DFT results

| crystal | symmetry | system | theory | remark | result |
|---|---|---|---|---|---|
| Ti2GeO6 | P42/mnm | holes | HSE06 with spin–orbit coupling | - | highest power factor over relaxation time (300 K) 5.6 ×10¹⁰ W/(m K² s); highest power factor over relaxation time (600 K) 15 ×10¹⁰ W/(m K² s); highest power factor over relaxation time (900 K) 26 ×10¹⁰ W/(m K² s) |
| ScAsS3 | Pnma | holes | HSE06 with spin–orbit coupling | - | highest power factor over relaxation time (300 K) 10 ×10¹⁰ W/(m K² s); highest power factor over relaxation time (600 K) 16 ×10¹⁰ W/(m K² s); highest power factor over relaxation time (900 K) 22 ×10¹⁰ W/(m K² s) |
| BaScF5 | C2/c | holes | HSE06 with spin–orbit coupling | The holes are so heavy that they may hop rather than move in bands, which the calculation assumes | highest power factor over relaxation time (300 K) 8.3 ×10¹⁰ W/(m K² s); highest power factor over relaxation time (600 K) 9.0 ×10¹⁰ W/(m K² s); highest power factor over relaxation time (900 K) 9.6 ×10¹⁰ W/(m K² s) |
| AgCuAl2Te4 | I-42m | holes | HSE06 with spin–orbit coupling | - | highest power factor over relaxation time (with a coefficient of at least 100 microvolt per K, 300 K) 5.2 ×10¹⁰ W/(m K² s); highest power factor over relaxation time (with a coefficient of at least 100 microvolt per K, 600 K) 21 ×10¹⁰ W/(m K² s) |
| LaScGeO5 | C2/c | CB electrons | HSE06 with spin–orbit coupling | - | highest power factor over relaxation time (300 K) 2.8 ×10¹⁰ W/(m K² s); highest power factor over relaxation time (600 K) 7.6 ×10¹⁰ W/(m K² s); highest power factor over relaxation time (900 K) 13 ×10¹⁰ W/(m K² s) |
| CaAl2C2 | P-3m1 | free holes | HSE06 with spin–orbit coupling | - | highest power factor over relaxation time (300 K) 20 ×10¹⁰ W/(m K² s); highest power factor over relaxation time (600 K) 53 ×10¹⁰ W/(m K² s); highest power factor over relaxation time (900 K) 85 ×10¹⁰ W/(m K² s) |
| β-Zn2P2O7 | C2/m | holes | r2SCAN with spin–orbit coupling | - | highest power factor over relaxation time (300 K) 6.6 ×10¹⁰ W/(m K² s); highest power factor over relaxation time (600 K) 16 ×10¹⁰ W/(m K² s); highest power factor over relaxation time (900 K) 23 ×10¹⁰ W/(m K² s) |
| KLaO2 | R-3m | electrons | r2SCAN with spin–orbit coupling | - | highest power factor over relaxation time (300 K) 13 ×10¹⁰ W/(m K² s); highest power factor over relaxation time (600 K) 35 ×10¹⁰ W/(m K² s); highest power factor over relaxation time (900 K) 62 ×10¹⁰ W/(m K² s) |
| BaAu2SnS4 | I222 | CB electrons | HSE06 with spin–orbit coupling | - | highest power factor over relaxation time (with a coefficient of at least 100 microvolt per K, 300 K) 2.5 ×10¹⁰ W/(m K² s); highest power factor over relaxation time (with a coefficient of at least 100 microvolt per K, 600 K) 6.6 ×10¹⁰ W/(m K² s) |
| ZnAlON | Pca21 | free holes | r2SCAN with spin–orbit coupling | - | highest power factor over relaxation time (300 K) 9.4 ×10¹⁰ W/(m K² s); highest power factor over relaxation time (600 K) 25 ×10¹⁰ W/(m K² s); highest power factor over relaxation time (900 K) 36 ×10¹⁰ W/(m K² s) |
| Hf2FePdSb2 | I-42d | CB electrons | HSE06 with spin–orbit coupling | - | highest power factor over relaxation time (300 K) 6.6 ×10¹⁰ W/(m K² s); highest power factor over relaxation time (600 K) 25 ×10¹⁰ W/(m K² s); highest power factor over relaxation time (900 K) 50 ×10¹⁰ W/(m K² s) |
| LuWO4Cl | P-1 | holes | r2SCAN with spin–orbit coupling | - | highest power factor over relaxation time (300 K) 21 ×10¹⁰ W/(m K² s); highest power factor over relaxation time (600 K) 27 ×10¹⁰ W/(m K² s); highest power factor over relaxation time (900 K) 30 ×10¹⁰ W/(m K² s) |
| B2 RhGa | - | CB electrons | HSE06 with spin–orbit coupling | - | highest power factor over relaxation time (300 K) 0.67 ×10¹⁰ W/(m K² s); highest power factor over relaxation time (600 K) 2.5 ×10¹⁰ W/(m K² s); highest power factor over relaxation time (900 K) 5.6 ×10¹⁰ W/(m K² s) |
| CaLaON | P4/mmm | free holes | HSE06 with spin–orbit coupling | - | highest power factor over relaxation time (300 K) 6.1 ×10¹⁰ W/(m K² s); highest power factor over relaxation time (600 K) 26 ×10¹⁰ W/(m K² s); highest power factor over relaxation time (900 K) 59 ×10¹⁰ W/(m K² s) |
| InAlO2 | R-3m | CB electrons | r2SCAN with spin–orbit coupling | The undoped crystal's own electrons and holes change the coefficient by 10 μV/K or more up to 10¹⁸ per cm³ at 300 K, up to 10¹⁹ at 600 K and up to 10²⁰ at 900 K, and the second set's often at heavier doping and lower temperature too. Those values, of which some even have their sign reversed, hang on the gap, and on giving electrons and holes the same relaxation time. r2SCAN usually makes a gap too narrow. HSE06 gives these bands a gap of 0.38 eV | highest power factor over relaxation time (300 K) 30 ×10¹⁰ W/(m K² s); highest power factor over relaxation time (600 K) 82 ×10¹⁰ W/(m K² s); highest power factor over relaxation time (900 K) 150 ×10¹⁰ W/(m K² s) |
| BaSrMgAs2 | Cmc21 | CB electrons | r2SCAN with spin–orbit coupling | - | highest power factor over relaxation time (300 K) 4.6 ×10¹⁰ W/(m K² s); highest power factor over relaxation time (600 K) 15 ×10¹⁰ W/(m K² s); highest power factor over relaxation time (900 K) 29 ×10¹⁰ W/(m K² s) |
| YCuOS | P4/nmm | CB electrons | r2SCAN with spin–orbit coupling | - | highest power factor over relaxation time (300 K) 2.5 ×10¹⁰ W/(m K² s); highest power factor over relaxation time (600 K) 7.0 ×10¹⁰ W/(m K² s); highest power factor over relaxation time (900 K) 17 ×10¹⁰ W/(m K² s) |
| Zn2GeF6 | P-31m | CB electrons | r2SCAN with spin–orbit coupling | - | highest power factor over relaxation time (300 K) 3.3 ×10¹⁰ W/(m K² s); highest power factor over relaxation time (600 K) 9.1 ×10¹⁰ W/(m K² s); highest power factor over relaxation time (900 K) 18 ×10¹⁰ W/(m K² s) |
| NbP2 | C2/m | free holes | HSE06 with spin–orbit coupling | - | highest power factor over relaxation time (300 K) 8.8 ×10¹⁰ W/(m K² s); highest power factor over relaxation time (600 K) 25 ×10¹⁰ W/(m K² s); highest power factor over relaxation time (900 K) 38 ×10¹⁰ W/(m K² s) |
| Y2ZnS4 | Fd-3m | electrons | HSE06 with spin–orbit coupling | - | highest power factor over relaxation time (300 K) 2.1 ×10¹⁰ W/(m K² s); highest power factor over relaxation time (600 K) 5.8 ×10¹⁰ W/(m K² s); highest power factor over relaxation time (900 K) 10 ×10¹⁰ W/(m K² s) |
| DyCuGe | P63mc | electrons | HSE06 | - | highest power factor over relaxation time (300 K) 4.7 ×10¹⁰ W/(m K² s); highest power factor over relaxation time (600 K) 14 ×10¹⁰ W/(m K² s); highest power factor over relaxation time (900 K) 25 ×10¹⁰ W/(m K² s) |
| SrSn3Se4 | Pm | holes | r2SCAN with spin–orbit coupling | The undoped crystal's own electrons and holes change the coefficient by 10 μV/K or more up to 10¹⁸ per cm³ at 900 K, and the second set's often at heavier doping and lower temperature too. Those values hang on the gap, and on giving electrons and holes the same relaxation time. r2SCAN usually makes a gap too narrow. HSE06 gives these bands a gap of 0.83 eV | highest power factor over relaxation time (with a coefficient of at least 100 microvolt per K, 300 K) 3.6 ×10¹⁰ W/(m K² s); highest power factor over relaxation time (with a coefficient of at least 100 microvolt per K, 600 K) 7.8 ×10¹⁰ W/(m K² s); highest power factor over relaxation time (with a coefficient of at least 100 microvolt per K, 900 K) 26 ×10¹⁰ W/(m K² s) |
| PtF4 | Fdd2 | free holes | HSE06 with spin–orbit coupling | The holes are so heavy that they may hop rather than move in bands, which the calculation assumes | highest power factor over relaxation time (300 K) 7.0 ×10¹⁰ W/(m K² s); highest power factor over relaxation time (600 K) 8.0 ×10¹⁰ W/(m K² s); highest power factor over relaxation time (900 K) 8.4 ×10¹⁰ W/(m K² s) |
| CsHSO4 | P21/c | free holes | r2SCAN with spin–orbit coupling | The holes are so heavy that they may hop rather than move in bands, which the calculation assumes | highest power factor over relaxation time (300 K) 3.1 ×10¹⁰ W/(m K² s); highest power factor over relaxation time (600 K) 3.0 ×10¹⁰ W/(m K² s); highest power factor over relaxation time (900 K) 2.4 ×10¹⁰ W/(m K² s) |